Crystal	Case	Functional	Remark	Result
TiO$_{2}$:Sc (rutile, 2 Sc_Ti + 1 V_O in 8 f.u.)	coherent epitaxial (101) film on RuO$_{2}$, most stable of the arrangements tested, P1 structure	r2SCAN+rVV10	not checked against measurements	strain energy relative to the unstrained cell 50.3 meV per formula unit; average in-plane stress (tensile positive) -9.1 GPa; in-plane strain ε$_{∥}$ applied via the basal lattice parameter (> 0 for tension) -3.69 %; in-plane strain ε$_{c}$ imposed through lattice constant c (tensile > 0) 1.68 %
anatase-type TiO$_{2}$	(112)-oriented film under +3% biaxial strain, space group C2/c	r2SCAN+rVV10	not checked against measurements	strain energy relative to the unstrained cell 45.5 meV per formula unit; average in-plane stress (tensile positive) 7.0 GPa
perovskite modification of CaZrO$_{3}$	(111)-oriented film under +2% biaxial strain, space group P21/c	GGA-PBEsol	not checked against measurements	strain energy relative to the unstrained cell 32.5 meV per formula unit; average in-plane stress (tensile positive) 4.0 GPa
rutile TiO$_{2}$	(001) film at 25% of the full misfit strain on RuO$_{2}$, space group P42/mnm	r2SCAN+rVV10	not checked against measurements	strain energy relative to the unstrained cell 3.1 meV per formula unit; average in-plane stress (tensile positive) -2.6 GPa; biaxial misfit strain (+ tensile, − compressive) -0.64 %
rutile TiO$_{2}$	(100) film strained 50% of the way to the lattice of RhO2, space group Pnnm	LDA	not checked against measurements	strain energy relative to the unstrained cell 21.9 meV per formula unit; average in-plane stress (tensile positive) 4.1 GPa; in-plane strain ε$_{∥}$ applied via the basal lattice parameter (> 0 for tension) -1.35 %; in-plane strain ε$_{c}$ imposed through lattice constant c (tensile > 0) 2.43 %
perovskite modification of SrSnO$_{3}$	(110) epilayer, 0% equibiaxial strain, Pnma	r2SCAN+rVV10	not checked against measurements; functionals give different space groups	strain energy relative to the unstrained cell -0.1 meV per formula unit; average in-plane stress (tensile positive) 0.0 GPa
perovskite modification of SrTiO$_{3}$	Imma-symmetry film with -3% equibiaxial strain in the (110) plane	LDA	not checked against measurements	strain energy relative to the unstrained cell 116.1 meV per formula unit; average in-plane stress (tensile positive) -11.7 GPa
perovskite BaTiO3	(001) film at -2% biaxial strain, space group P4mm	r2SCAN+rVV10	not checked against measurements	strain energy relative to the unstrained cell 20.7 meV per formula unit; average in-plane stress (tensile positive) -3.3 GPa